Calculated properties

* ThNF (thorium nitride fluoride) (No. 166), (10$\bar{1}$0) surface plane, film 5.7 angstroms in thickness: r2SCAN+SOC IP 3.79 eV
* ordered Mg$_{0.5}$Zn$_{0.5}$S (No. 122), (110) surface plane, film 3.9 angstroms in thickness: PBEsol IP 6.32 eV
* MgIn$_2$Se$_4$ (magnesium indium selenide) (No. 121), (101) surface plane, film 15.5 angstroms in thickness: HSE06 IP 6.53 eV
* MgZn2S2Te (Imm2), (100) surface, 10.0 Å film: PBEsol+D3(BJ) IP 5.24 eV
* HgGeSe (Pmn21), (100) surface, 11.6 Å film: r2SCAN IP 4.96 eV
* AlAsSiS (No. 156), 2D sheet, number of layers: 2: HSEsol (remark: doubtful) IP 6.26 eV
* BaBe$_2$N$_2$ (No. 140), (101) surface plane, film 9.3 angstroms in thickness: HSE06 IP 3.74 eV
* MgLa$_2$SiO$_6$ (No. 87), (100) surface plane, film 10.7 angstroms in thickness: PBEsol IP 6.06 eV
* CsLaTe$_2$ (No. 166), (11$\bar{2}$0) surface plane, film 9.4 angstroms in thickness: PBEsol IP 4.29 eV
* SrCaNCl (No. 160), (11$\bar{2}$0) surface plane, film 7.5 angstroms in thickness: r2SCAN IP 2.64 eV
* AgInTe$_2$ (silver indium telluride) (No. 33), (010) surface plane, film 13.6 angstroms in thickness: N12-SX IP 5.33 eV
* Ge2SeTe (Cm), (010) surface, 4.0 Å film: HSE06 IP 5.29 eV